First-principles data

| compound | space group | case | method | remark | ionization potential [eV] |
|---|---|---|---|---|---|
| BeGeN2 | - | film, in (110) orientation,, ca. 7 Å thick, in the ordered crystal's own setting, outermost Be sites occupied by Ca | r2SCAN | - | 2.76 |
| vanadium hafnium tantalum oxide VHfTaO6 | P4_2nm | (1 0 0)-oriented surface, 7.1 Å thick film | r2SCAN | - | 5.35 |
| strontium lead tin oxide Sr2PbSnO6 | P2_1/c | (0 1 0)-oriented surface, 5.9 Å thick film | HSE06 | - | 6.22 |
| La2OS2 | Cmc21 | (010) surface, 15.3 Å film | HSE06 | - | 5.27 |
| silver metaborate (AgBO2) | I-42d | (1 1 0)-oriented surface, 4.9 Å thick film | revTPSS | - | 5.26 |
| In2TeS4(1 0 0) slab | I4/m | 10.9 Å thick film | HISS+SOC | - | 7.12 |
| barium manganese oxide Ba2MnO4 | I4/mmm | (0 0 1)-oriented surface, 13.1 Å thick film | HSE03 | not the ground state | 3.67 |
| Ag2GeTe3(0 1 0) slab | Cmc2_1 | 11.4 Å thick film | SCAN+rVV10 | - | 5.14 |